Calculated properties

[BSE on r2SCAN] Ca2VN3 in C2/c: X-ray linear dichroism (XLD) at the nitrogen K edge = 2.51 Mb, E_CBM − E_peak for the first N K-edge XANES peak (BSE) = 0.7 eV
[r²SCAN] (13-41) Ba4RuO6 surface in R-3c, no. 167 (remark: may be polar): surface energy γ = 0.83 J/m^2